First-principles data

formula  symmetry  theory  remark  net magnetization [μB/atom]
Eu2ZnSb2  Pmmn, #59  DFT-r2SCAN  -  2.80
Cr3O8  P-1  DFT-r2SCAN  -  0.00
LiCu3HfSe4  P-43m, #215  DFT-r2SCAN  -  0.00
Mg2Mn2CrO8  C2/m  r²SCAN+U  the magnetic order is undecided  0.62
LiSbBr6  R-3, #148  r²SCAN+rVV10  -  0.00
Cs3W2Cl9  R3m, #160  DFT-PBE  -  0.00
KInP  C2/m  r²SCAN+rVV10  -  0.00
LiInSi2Se6  Fdd2  r²SCAN+rVV10  -  0.00
LiOH·2H2O  P1, #1  r²SCAN+D4  -  0.00
KNa(BF4)2  R-3, #148  DFT-HSE06  -  0.00
LiLu5S8  C2/m, #12  DFT-r2SCAN  -  0.00
CsBi2F7  P-3m1, #164  DFT-r2SCAN  -  0.00
KNdRu4P4  C2/m, #12  DFT-r2SCAN  4f moments left out  0.00
Na5Bi3O10  C2/m, #12  DFT-r2SCAN  -  0.00
Ag6ZrF14  C2/m, #12  DFT-r2SCAN  -  0.00
Ni8Zn2Ga3Ge3  R3, #146  DFT-PBE  -  0.00
In2AlClF4  P2, #3  r²SCAN+rVV10  -  0.00
TlLu(SeO4)2  P-3m1, #164  DFT-r2SCAN  -  0.00
Gd4BiAuO4  Cmmm, #65  DFT-r2SCAN  -  0.00
Ba3TiO5  I4/mcm, #140  DFT-PBE  -  0.00
KIBr2  Pnma, #62  r²SCAN+rVV10  -  0.00
orthorhombic SrCuO2  -  r²SCAN+rVV10  -  0.00
Cs2CoPd2Se4  Fmmm, #69  r²SCAN+rVV10  -  0.00
Ba2BiTaO6  R-3  r²SCAN+rVV10  -  0.00